DFT results

Compound & Space group & Case & Theory & Remark & Germanium-73 hyperfine tensor eigenvalue closest to zero [MHz] & Principal HFCC A(⁷³Ge), intermediate in magnitude [MHz] & Principal component of A(⁷³Ge) with the largest absolute value [MHz] \\
\hline
quartz-type GeO2 & - & Al_Ge–Si_Ge pair, charge +1, spin 1, about C1 symmetry, nucleus: Ge with 4 O at 1.71 to 1.86 Å, 1.86 Å from the atom with the most spin & HSE06 & the isotropic part lacks core polarization & 5.54 & 5.81 & 6.22 \\
diamond-cubic Ge & Fd-3m & Cu on Ge's site, at the measured lattice, charge -2, spin 1/2, about Cs symmetry, nucleus: Ge with 4 Ge at 2.44 to 2.46 Å, 6.0 Å from the atom with the most spin & HSE06 & probably depends on the cell's size; sensitive to the k-mesh; the isotropic part lacks core polarization & -4.07 & -4.11 & -7.30 \\